DFT results

Compound & Symmetry & Case & Theory & Remark & Result \\
\hline
a-WO3 surface (4.1 OH nm⁻²) representing the native oxide of tungsten & - & reaction BuPO3H2 → PC4H11O3(H)* (in which the surface's O-H bond parts, with what it took from the surface in brackets; BuPO3H2 = butylphosphonic acid), 1.46 nm² surface unit cell & r2SCAN+rVV10 & one patch of a glass that a learned potential made & bond distance of the new O-H bond in the final state 1.05 Å \\
aqueous-phase F⁻ attack that cleaves the Si–N bond of the SiN_x model cluster Si(OH)3-NHSi(OH)3 & - & 1 M etchant, 3 more waters treated explicitly, associative channel & r2SCAN-D4/SMD//B3LYP-D4 & this method missed its lab check & Gibbs energy change ΔG for forming the prereaction complex from the separated reactants at 25 °C -4.5 kJ mol⁻¹; ΔG‡(TS1) vs. separated reactants (Si–F formation, 25 °C) 28.2 kJ mol⁻¹; relative free energy ΔG of the adduct IM1 at 25 °C (separated reactants taken as zero) 13.6 kJ mol⁻¹; relative free energy of the second transition structure (H transfer) at 25 °C, with the sum of the isolated reactants set to zero 32.4 kJ mol⁻¹; Gibbs energy ΔG of the 2nd intermediate (addition complex) relative to the infinitely separated reactants at 25 °C -0.3 kJ mol⁻¹; Gibbs free energy change from the isolated reactants to the third transition state (coupled Si-N cleavage and H transfer) at 25 °C 12.9 kJ mol⁻¹ \\
tetragonal KNbO3(001) film (space group P4mm) between two short-circuited VO2-terminated SrVO3(001) electrodes & - & 17 cation planes thick, ending in KO, cubic perovskite SrVO3 strained to fit the film, abrupt single-domain model, planes counted from the interface that the polarization points away from & r2SCAN+rVV10 & not checked against measurements & out-of-plane polar cation–anion displacement in cation layer 7 0.10 Å; out-of-plane polar cation–anion displacement in cation layer 8 0.15 Å; out-of-plane polar cation–anion displacement in cation layer 9 0.10 Å; out-of-plane polar cation–anion displacement in cation layer 10 0.15 Å; out-of-plane polar cation–anion displacement in cation layer 11 0.09 Å; out-of-plane polar cation–anion displacement in cation layer 12 0.15 Å \\
CH2CHCH2* dissociation to CH2CHCH* + H* on Si-terminated PtSi(011) (cell axes ordered b < a < c) & - & - & rev-vdW-DF2 & - & C-H separation at the saddle point for the dissociating bond 1.41 Å; TS imaginary mode frequency with a frozen slab (absolute value) 704 1/cm; transition-state net Bader charge of the adsorbate -0.98 e; E_ZPE(TS) − E_ZPE(IS) -0.17 eV \\
first intermediate in the aqueous cleavage of the Si-C bond of SiF3-CH2SiH3 (a cluster model of SiC or SiCO) by F⁻ & - & 3 further explicit waters, etchant at 1 mol/L, associative path; at this point: adduct & B3LYP-D4/C-PCM & - & distance between the central Si and the leaving C 1.858 Å \\
nickel monoaluminide & Pm-3m & free-standing (100) slab, 1.29 nm thick,, 9-atomic-layer slab, Al termination on both surfaces, 300 K, current ∥ [011] & PBEsol on rescaled r2SCAN geometries & not checked against measurements & G_ball/W 16.1 G₀/nm; specific ballistic conductance G_b/A 0.970 ×10¹⁵ S/m²; per-area ballistic conductance ratio (G/A)/(G/A)_bulk 0.941; conductivity relative to bulk at the same constant relaxation time 0.942 \\
cobalt & Fm-3m & freestanding [100]-oriented nanowire, 0.48 nm in diameter,, 6-atom repeat unit & PBEsol & this method missed its lab check on elements' work functions & work function 4.09 eV \\
amorphous InGaZnO4 & - & O atom (of a hydroxyl; neighbours Ga at 1.92 Å (which has 4 O), In at 2.21 Å (6 O), Zn at 2.29 Å (5 O); H at 0.982 Å; 0.98 Å from the defect) at interstitial H (charge +1; as a hydroxyl; nearest metals Zn at 2.2 Å, Ga at 2.3 Å, In at 2.4 Å, In at 2.6 Å and Zn at 2.7 Å), 1 eV broadening, energy scale calibrated to ZnO's measured peak & r2SCAN with half a core hole & not checked against measurements; a learned potential made the glass & oxygen K-edge photoabsorption cross section at peak 1 of 2 1.10 Mb; absolute height of the 2nd of 2 peaks in the oxygen K-edge absorption spectrum 1.35 Mb \\
elementary step CH3OH* → CH3O* + H* on EtCp-covered Ru(0001) (1.3 EtCp nm⁻²) & - & 1.59 nm² surface supercell & harmonic transition-state theory on rev-vdW-DF2 & this method missed its lab check on clean surfaces' barriers & log10(k_f/s⁻¹) at 200 °C 8.8; log10(k_f/s⁻¹) at 300 °C 9.4; log10(k_f/s⁻¹) at 400 °C 9.9; log10 of the reverse rate constant in s⁻¹ at 300 °C, per site at unit coverages 3.8 \\
diamond-cubic Si (Fd-3m) with 3.12% of its atoms replaced by Sb (1.5×10²¹ cm⁻³) & - & neutral dopants arranged periodically, fixed undoped r2SCAN cell, without spin-orbit interaction & LAK on r2SCAN geometries & not checked against measurements & E_F − E_C (undoped host with the same number of electrons in jellium) 0.341 eV \\
bare W(110) & - & reaction MoF6 → MoF5* + F* at a full inhibitor layer of 3-hexyne (bound by hexyne → C6H9* + ½ H2; 3.4 per nm²), 1.48 nm² cell, gas at 10 Pa & transition-state theory on optB88-vdW//r2SCAN+rVV10 & not checked against measurements; each molecule is taken to wait as the bound ion; from a constrained structure, not a true saddle; its electronic state is in doubt; the adsorbed precursor is ionized, so this holds only at about one per cell; with estimated vibrations & Arrhenius activation energy referenced to the adsorbed state at 400 °C 0.66 eV; log10 of the forward rate constant from the adsorbed state (s⁻¹) at 400 °C 7.1; log10 of the forward rate per site in s⁻¹ at 400 °C, ignoring the reverse reaction 4.0 \\
Nb substituting for W in free-standing monolayer 2H-WSe2 & - & - & HSE06 & such sites, shapes and spins missed their lab check & total magnetic moment (spin only) in charge state -1 0.0 μ_B; distance from Nb to the nearest Se atom, charge state q = -1 2.56 Å; Bader charge on Nb (q = -1) 1.49 e \\
isolated slab with 6 metal-atom layers built from bulk ferroelectric Pca21 HfO2 in the (011) orientation & - & polar axis [001], no adsorbates & r2SCAN+rVV10 & not checked against measurements; it may have no barrier to the lower form; only metastable; the k-mesh can miss a band edge & IP of the P+ surface 5.01 eV; ionisation potential at the negatively polarised face 6.32 eV; electron affinity E_vac − E_C on the side with positive bound polarization charge 1.63 eV; EA of the negatively polarized surface 2.95 eV; calculated band gap E_g (counting any surface states) 3.4 eV \\
the gas-phase dissociation V(OiPr)2⁺ → V(OiPr) + OiPr⁺ (rearranged) & - & - & ωB97M-V//ωB97X-D3(BJ) & not checked against measurements & energy of dissociation at 0 K 3.49 eV \\
HF2⁻-mediated Si–O bond scission in the SiO2 model cluster Si(OH)F2-OSiH3 in water & - & 1 M etchant, 3 more waters treated explicitly, associative channel & LC-ωPBE-D3(BJ)/SMD//B3LYP-D4 & this method missed its lab check & Gibbs energy change ΔG for forming the prereaction complex from the separated reactants at 25 °C 16.2 kJ mol⁻¹; ΔG‡(TS1) vs. separated reactants (Si–F formation, 25 °C) 33.9 kJ mol⁻¹; relative free energy ΔG of the adduct IM1 at 25 °C (separated reactants taken as zero) 0.0 kJ mol⁻¹; ΔG(TS2, Si–F formation + H transfer) vs. separated reactants at 25 °C 36.0 kJ mol⁻¹; Gibbs energy ΔG of the 2nd intermediate (addition complex) relative to the infinitely separated reactants at 25 °C 17.8 kJ mol⁻¹; relative free energy ΔG of the adduct INT3 at 25 °C with the separated reactants as reference 6.1 kJ mol⁻¹ \\
polar orthorhombic (Pca21) Hf0.5Zr0.5O2 with Ti on 6.25% of the cation sites & - & (001)-oriented film at 0% biaxial strain, single Hf15Zr15Ti2O64 special quasirandom structure, lowest unconstrained polarization-switching path found for 32 formula units & r2SCAN+rVV10 & not checked against measurements & switching barrier E_b 33.5 meV per formula unit \\